NiCoFe14 (I4/mmm) / PBEsol / energy of mixing from Fe7Co and Fe7Ni in the P4/mmm structure: -0.069 meV/atom
ordered Pt3Al0.5In0.5 (Fm-3m) / SCAN+rVV10 / volume: 14.9 Å³/atom
Sn2Nb3TaO12 (P1) / r²SCAN+D3(BJ) / formation energy: -2.64 eV/atom
Al4Rh4Ir4Cd3Mg (P-43m) / r2SCAN / formation energy: -0.54 eV/atom
AlIr2Mo (P4/mmm) / PBEsol / density of states within about 0.2 eV of the Fermi level: 0.302 states/eV per atom / mean Fermi velocity: 6.809 10⁵ m/s / shear modulus (Hill average): 169.1 GPa / Young's modulus (Hill average): 424.5 GPa / elastic constant C11: 564.2 GPa / elastic constant C12: 117.5 GPa
Sn2NiY6 (P-62m), Pb on the Sn site, site fraction 1/6 / r²SCAN+SOC / substitution energy: 0.25 eV
TiSc2B6 (P6/mmm), (10-10) surface, 9.3 Å slab / r2SCAN / density of states within about 0.2 eV of the Fermi level: 0.295 states/eV per atom
LiTiNO (Pmmn), neutral N vacancy, 32-atom cell, from the pure elements / PBEsol / formation energy: 2.65 eV
CaSrGe (P31m), Zr on the Sr site, site fraction 1/9 / r2SCAN / substitution energy: 1.70 eV
cobalt metal (Co) (Fm-3m), (111) surface, 6.0 Å slab / PBEsol+SOC / work function: 5.16 eV [observed: Co (fcc, Fm-3m): work function = 5 eV]
Zr2S (P-3m1), (11-20) surface, 10.6 Å slab / HISS (remark: doubtful: it includes the strain energy of another functional's geometry) / surface energy: 1.89 J/m2
Cu8AgPt3 (C2/m) / r2SCAN / volume: 13.0 Å³/atom